Q: What does vdW-DF3-opt1 give for tetragonal Al2Si (P4/nmm, no. 129)?
A: The average volume per atom is 16.7 Å3/atom.